| formula | symmetry | theory | result |
|---|---|---|---|
| Na2B2O3(OH)2 | #13 | DFT-HSE06 | electronic dielectric constant 2.26; lowest optical phonon frequency at Γ 64 1/cm; highest zone-centre phonon wavenumber with the longitudinal-optical (LO) correction 3078 1/cm |
| Ra2PbF6 | #42 | DFT-r2SCAN | electronic dielectric constant 2.51; lowest optical phonon frequency at Γ 54 1/cm; highest zone-centre phonon wavenumber with the longitudinal-optical (LO) correction 348 1/cm; average frequency ω_avg of the polar lattice vibrations 121 1/cm |
| ZrO(SO4) | Cmc21 | DFT-r2SCAN | electronic dielectric constant 2.82 |
| LaPa3O9 | #156 | DFT-r2SCAN | electronic dielectric constant 5.37; lowest optical phonon frequency at Γ 53 1/cm; highest zone-centre phonon wavenumber with the longitudinal-optical (LO) correction 849 1/cm |